According to DFT-r2SCAN, a Ga atom (neighbours O at 1.84, 1.84, 1.86 and 1.87 Å; nearest metal Zn at 3.09 Å) in InGaZnO4 with an amorphous structure (melt-quench model no. 1, without defects) (remark: not checked against measurements; a learned potential made the glass) has an initial-state chemical shift of the Ga 1s binding energy from its mean in the defect-free film of -0.06 eV.

At the DFT-r2SCAN level, a Ga atom (bonded to 4 O; 3.30 Å from the defect) at an O vacancy (charge 0; the missing O was bonded to 3 Ga; nearest metals Ga at 1.5 Å, Ga at 1.7 Å, Ga at 2.5 Å, In at 3.0 Å and Ga at 3.3 Å) in amorphous In-Ga-O with In:Ga = 1:1 (remark: not checked against measurements; a learned potential made the glass; with the core hole its sign may differ) shows an initial-state chemical shift of the Ga 1s binding energy from its mean in the defect-free film of -0.11 eV and an initial-state Ga 1s core-level binding energy shift relative to the same atom in the defect-free structure of -0.12 eV.

According to DFT-r2SCAN, a Ga atom (with a share of the trapped electrons; neighbours O at 1.83, 1.92 and 2.01 Å; nearest metal Ga at 2.55 Å; 2.94 Å from the defect) at interstitial H (charge -1; as a hydroxyl; nearest metals Ga at 2.5 Å, Ga at 2.6 Å, Ga at 2.9 Å, Ga at 3.0 Å and Zn at 3.2 Å) in amorphous In-Ga-Zn oxide (In:Ga:Zn = 1:2:1) (remark: not checked against measurements; a learned potential made the glass; metals trap two of the electrons, and in HSE06 such forms are almost never as stable as charge +1; without the cell's charged background, about 0.2 eV higher per unit of positive charge; with the core hole its sign may differ) has an initial-state chemical shift of the Ga 1s binding energy from its mean in the defect-free film of 0.00 eV and an initial-state Ga 1s core-level binding energy shift relative to the same atom in the defect-free structure of -0.16 eV.

At the DFT-r2SCAN level, a Ga atom (bonded to 4 O; 3.49 Å from the defect) at interstitial H (charge -1; as a hydroxyl; nearest metals Ga at 2.4 Å, Ga at 2.6 Å, Ga at 2.6 Å, Ga at 2.8 Å and Zn at 2.8 Å) in amorphous Ga-Zn oxide (Ga:Zn = 5:1) (remark: not checked against measurements; a learned potential made the glass; it may ionize in a larger cell; metals trap two of the electrons, and in HSE06 such forms are almost never as stable as charge +1; includes a lasting rearrangement of the glass; without the cell's charged background, about 0.2 eV higher per unit of positive charge; with the core hole its sign may differ) shows an initial-state chemical shift of the Ga 1s binding energy from its mean in the defect-free film of 0.12 eV and an initial-state Ga 1s core-level binding energy shift relative to the same atom in the defect-free structure of 0.10 eV.